Calculated properties

Compound; Case; Theory; Remark; Mean displacement of the anion sublattice relative to the cation sublattice [Å]; Path-averaged effective charge of an anion [e]
polar orthorhombic (Pca21) HfO2 with Ce on 12.5% of the cation sites; (001) film at +2% biaxial strain, one quasi-random Hf28Ce4O64 cell, uniform polarization reversal with oxygen crossing the cation planes, through Pbcm; r2SCAN+rVV10; -; 0.764; -2.11
Hf0.5Zr0.5O2 (polar orthorhombic Pca2₁) doped with Ga on 12.5% of the cation sublattice and charge-balanced by vacancies on 3.12% of O sites; ε = -2% (biaxial), (001) film, Hf14Zr14Ga4O62 SQS supercell, uniform P reversal along the tetragonal-mediated path; r2SCAN+rVV10; the tetragonal structure is distorted; 0.477; -2.01
ZrO2 (polar orthorhombic Pca2₁) doped with Be on 3.12% of the cation sublattice and charge-balanced by vacancies on 1.56% of O sites; (001) thin film, in-plane biaxial strain -2%, one Zr31BeO63 quasirandom supercell, homogeneous ferroelectric switching along the Pbcm path in which O²⁻ penetrates the cation planes; r2SCAN+rVV10; -; 0.732; -1.96
wurtzite Al0.67Sc0.33N co-doped with Mg (4.17% of cation sites) and Hf (4.17% of cation sites); no applied stress, one quasirandom Al28Sc16Hf2Mg2N48 supercell, single-domain homogeneous reversal by way of the h-BN-type structure; r2SCAN+rVV10; -; 1.002; -3.04